DFT results

InGa2Al3Sb2P4 [P1, #1] was studied in DFT-PBEsol, where its volume equals 23.6 Å3/atom.